Simulation summary

## Nd<sub>3</sub>AgSiS<sub>7</sub> (space group P6<sub>3</sub>)
r2SCAN+rVV10 results
static ε<sub>r</sub>: 14.3

## NaSrLaI<sub>6</sub> (space group P-31c)
r2SCAN meta-GGA results
ρ<sub>calc</sub>: 4.15 g cm⁻³
decomposition energy (negative if stable): 31 meV/atom
cohesion energy: 3.33 eV per atom

## TiTaO4I (space group Pmm2)
r2SCAN+rVV10 results
formation enthalpy: -2.65 eV per atom

## Cd2SbI (space group Pna21)
r2SCAN meta-GGA results
electronic part of the relative permittivity at the r²SCAN level: 7.22

## Ba<sub>2</sub>PdTiO<sub>6</sub> (space group Fm-3m)
HSE06 hybrid DFT results
net spin moment: 0.00 Bohr magnetons per atom

## barytocalcite Ba<sub>0.5</sub>Ca<sub>0.5</sub>CO<sub>3</sub>
r2SCAN meta-GGA results
net spin moment: 0.00 Bohr magnetons per atom

## Rb2TeS4 (space group C2/m)
r2SCAN+rVV10 results
V/N: 28.8 Å^3/atom

## KHgSb (space group P-6m2)
r2SCAN+rVV10 results
V/N: 34.3 Å^3/atom

## zircon-type LuAsO<sub>4</sub>
r2SCAN+rVV10 results
ρ<sub>calc</sub>: 6.97 g cm⁻³
decomposition energy (negative if stable): -227 meV/atom
cohesion energy: 5.81 eV per atom

## MnCl<sub>3</sub> (space group Cc)
r2SCAN+rVV10 results
m<sub>h</sub>* along the heaviest direction: 13.2 mₑ
energy separation between the highest and second-highest valence bands at the VBM k-point: 0.69 eV
smallest vertical gap to the next band up among states near the conduction band edge: 0.00 eV
minimum VB1–VB2 splitting over states near the VBM: 0.48 eV

## RhBe<sub>2</sub> (space group I4/mmm)
PBEsol with the coupling to phonons results
γ: 1.88 mJ/(mol K²)

## KLiZn2As2 (space group P-3m1)
r2SCAN meta-GGA results
net spin moment: 0.00 Bohr magnetons per atom